With DFT (r2SCAN), we obtain for tetragonal Sr4GeTe5 (space group I4, tetragonal) (remark: signs depend on the cell's orientation) a NLO coefficient d33 of 33.2 pm/V and a NLO coefficient d31 of 12.0 pm/V.

Calculations on weberite-type Y3TaO7 (space group C2221, orthorhombic) with DFT (r2SCAN) (remark: signs depend on the cell's orientation) yield a NLO coefficient d14 of -0.15 pm/V.

With DFT (r2SCAN), we obtain for trigonal BaSbAsO6 (space group P312, trigonal) (remark: signs depend on the cell's orientation) a NLO coefficient d22 of 1.18 pm/V.

Calculations on cubic InAl3Sb4 (space group P-43m, cubic) with DFT (r2SCAN) (remark: signs depend on the cell's orientation) yield a NLO coefficient d14 of 91.3 pm/V.

Calculations on monoclinic Se2S (space group C2, monoclinic) with DFT (r2SCAN) (remark: signs depend on the cell's orientation) yield a NLO coefficient d16 of 121 pm/V, a NLO coefficient d22 of -44.7 pm/V, a NLO coefficient d23 of 27.7 pm/V and a NLO coefficient d14 of 9.20 pm/V.

With DFT (r2SCAN), we obtain for orthorhombic MgZn2S3 (space group Cmc21, orthorhombic) (remark: signs depend on the cell's orientation) a NLO coefficient d33 of -6.11 pm/V, a NLO coefficient d32 of 2.68 pm/V and a NLO coefficient d31 of 2.45 pm/V.

With DFT (r2SCAN), we obtain for HfPtSn (space group F-43m) (remark: signs depend on the cell's orientation) a NLO coefficient d14 of -68.8 pm/V.

Calculations on monoclinic CaSbF5 (space group Cc, monoclinic) with DFT (r2SCAN) (remark: signs depend on the cell's orientation) yield a NLO coefficient d11 of -0.64 pm/V, a NLO coefficient d13 of 0.49 pm/V, a NLO coefficient d33 of -0.48 pm/V, a NLO coefficient d32 of -0.48 pm/V, a NLO coefficient d31 of 0.29 pm/V and a NLO coefficient d12 of -0.01 pm/V.

With DFT (r2SCAN), we obtain for orthorhombic LiGaSiO4 (space group Pna21, orthorhombic) (remark: signs depend on the cell's orientation) a NLO coefficient d32 of -0.27 pm/V, a NLO coefficient d33 of 0.27 pm/V and a NLO coefficient d31 of -0.15 pm/V.

Calculations on triclinic CuZn3InS5 (space group P1, triclinic) with DFT (r2SCAN) (remark: signs depend on the cell's orientation) yield a NLO coefficient d12 of -0.69 pm/V, a NLO coefficient d22 of -0.58 pm/V, a NLO coefficient d14 of 0.14 pm/V and a NLO coefficient d23 of 0.00 pm/V.

Calculations on orthorhombic CuAuIn2S4 (space group Fmm2, orthorhombic) with DFT (r2SCAN) (remark: signs depend on the cell's orientation) yield a NLO coefficient d31 of -39.6 pm/V, a NLO coefficient d33 of 24.0 pm/V and a NLO coefficient d32 of 22.9 pm/V.

With DFT (r2SCAN), we obtain for hexagonal La4NS3Cl3 (space group P63mc, hexagonal) (remark: signs depend on the cell's orientation) a NLO coefficient d33 of 8.51 pm/V and a NLO coefficient d31 of -1.83 pm/V.

With DFT (r2SCAN), we obtain for MgZrO3 (space group R3c) (remark: signs depend on the cell's orientation) a NLO coefficient d33 of -7.97 pm/V, a NLO coefficient d22 of 2.09 pm/V and a NLO coefficient d31 of 0.64 pm/V.

With DFT (r2SCAN), we obtain for rhombohedral ZrTa(PO4)3 (space group R3c, rhombohedral) (remark: signs depend on the cell's orientation) a NLO coefficient d33 of -1.04 pm/V, a NLO coefficient d22 of 0.53 pm/V and a NLO coefficient d31 of 0.24 pm/V.

With DFT (r2SCAN), we obtain for PbZrO3 (space group Pba2) (remark: signs depend on the cell's orientation) a NLO coefficient d33 of -2.22 pm/V, a NLO coefficient d32 of -1.87 pm/V and a NLO coefficient d31 of -0.96 pm/V.

Calculations on hexagonal Cs3B6H12S4Br (space group P63mc, hexagonal) with DFT (r2SCAN) (remark: signs depend on the cell's orientation) yield a NLO coefficient d33 of 0.49 pm/V and a NLO coefficient d31 of 0.00 pm/V.

Calculations on monoclinic Ga2Te5 (space group Cc, monoclinic) with DFT (r2SCAN) (remark: signs depend on the cell's orientation) yield a NLO coefficient d33 of 318 pm/V, a NLO coefficient d31 of 197 pm/V, a NLO coefficient d11 of -10.9 pm/V, a NLO coefficient d32 of 0.84 pm/V, a NLO coefficient d13 of -0.76 pm/V and a NLO coefficient d12 of -0.47 pm/V.

Calculations on Cu2B2Se3S (space group C2) with DFT (r2SCAN) (remark: signs depend on the cell's orientation) yield a NLO coefficient d23 of 9.67 pm/V, a NLO coefficient d14 of 9.37 pm/V, a NLO coefficient d16 of -9.10 pm/V and a NLO coefficient d22 of 0.74 pm/V.

Calculations on tetragonal LaIn(AsO4)2 (space group I-4, tetragonal) with DFT (r2SCAN) (remark: signs depend on the cell's orientation) yield a NLO coefficient d31 of -0.35 pm/V and a NLO coefficient d14 of -0.19 pm/V.

Calculations on monoclinic BaBiO2(NO3) (space group Cm, monoclinic) with DFT (r2SCAN) (remark: signs depend on the cell's orientation) yield a NLO coefficient d32 of -2.80 pm/V, a NLO coefficient d11 of -2.77 pm/V, a NLO coefficient d12 of -2.43 pm/V, a NLO coefficient d13 of 0.65 pm/V, a NLO coefficient d33 of -0.64 pm/V and a NLO coefficient d31 of -0.38 pm/V.

With DFT (r2SCAN), we obtain for FeSi4As4 (space group P1) (remark: signs depend on the cell's orientation) a NLO coefficient d13 of 20.8 pm/V, a NLO coefficient d11 of -15.9 pm/V, a NLO coefficient d22 of -10.4 pm/V, a NLO coefficient d14 of -9.96 pm/V, a NLO coefficient d33 of -9.48 pm/V and a NLO coefficient d16 of -8.05 pm/V.

With DFT (r2SCAN), we obtain for tetragonal Ti3Pd4Sb4 (space group I-42m, tetragonal) (remark: signs depend on the cell's orientation) a NLO coefficient d14 of -50.9 pm/V.

Calculations on monoclinic Cs4Sb2O5 (space group Cm, monoclinic) with DFT (r2SCAN) (remark: signs depend on the cell's orientation) yield a NLO coefficient d33 of -1.24 pm/V, a NLO coefficient d32 of -1.10 pm/V, a NLO coefficient d13 of -0.62 pm/V, a NLO coefficient d31 of 0.28 pm/V, a NLO coefficient d11 of -0.24 pm/V and a NLO coefficient d12 of 0.06 pm/V.

Calculations on tetragonal Cd3BeS4 (space group I-42m, tetragonal) with DFT (r2SCAN) (remark: signs depend on the cell's orientation) yield a NLO coefficient d14 of -11.7 pm/V.

Calculations on Ag2CuAsO4 (space group P1) with DFT (r2SCAN) (remark: signs depend on the cell's orientation) yield a NLO coefficient d23 of 43.6 pm/V, a NLO coefficient d16 of 40.0 pm/V, a NLO coefficient d31 of 11.1 pm/V and a NLO coefficient d14 of -3.27 pm/V.

Calculations on rhombohedral CsGeBr3 (space group R3m) with DFT (r2SCAN) (remark: signs depend on the cell's orientation) yield a NLO coefficient d33 of 27.7 pm/V, a NLO coefficient d31 of 17.1 pm/V and a NLO coefficient d22 of -7.74 pm/V.

Calculations on Ag2CdSiSe3S (space group Cm) with DFT (r2SCAN) (remark: signs depend on the cell's orientation) yield a NLO coefficient d32 of 15.5 pm/V, a NLO coefficient d11 of -15.2 pm/V, a NLO coefficient d13 of -13.9 pm/V, a NLO coefficient d31 of -13.8 pm/V, a NLO coefficient d12 of -3.29 pm/V and a NLO coefficient d33 of -1.06 pm/V.

With DFT (r2SCAN), we obtain for orthorhombic RbBeF3 (space group P212121, orthorhombic) (remark: signs depend on the cell's orientation) a NLO coefficient d14 of -0.01 pm/V.

With DFT (r2SCAN), we obtain for monoclinic BaV2F12 (space group C2, monoclinic) (remark: signs depend on the cell's orientation) a NLO coefficient d22 of 0.75 pm/V, a NLO coefficient d14 of -0.48 pm/V, a NLO coefficient d16 of -0.35 pm/V and a NLO coefficient d23 of -0.02 pm/V.

With DFT (r2SCAN), we obtain for Al3AsTe3 (space group Cm) (remark: signs depend on the cell's orientation) a NLO coefficient d32 of -41.8 pm/V, a NLO coefficient d13 of -28.9 pm/V, a NLO coefficient d11 of 28.3 pm/V, a NLO coefficient d12 of -19.6 pm/V, a NLO coefficient d31 of 10.9 pm/V and a NLO coefficient d33 of -1.37 pm/V.

With DFT (r2SCAN), we obtain for CdSnP2 chalcopyrite (remark: signs depend on the cell's orientation) a NLO coefficient d14 of 129 pm/V.

Calculations on orthorhombic PtGeS (space group Pca21, orthorhombic) with DFT (r2SCAN) (remark: signs depend on the cell's orientation) yield a NLO coefficient d33 of -60.1 pm/V, a NLO coefficient d31 of 21.3 pm/V and a NLO coefficient d32 of 21.0 pm/V.